| Formula | Symmetry | Functional | Enthalpy of formation [eV per atom] |
|---|---|---|---|
| tetragonal TiCoCu | I4mm, No. 107 | r2SCAN | -0.17 |
| orthorhombic VCu<sub>3</sub>Au<sub>4</sub> | Pmma, No. 51 | r2SCAN | -0.06 |
| YMn9Si4 | I4/mcm, No. 140 | r2SCAN | -0.34 |
| trigonal Ac<sub>3</sub>NiGa<sub>2</sub>O<sub>9</sub> | P-3m1, No. 164 | r²SCAN+U | -2.84 |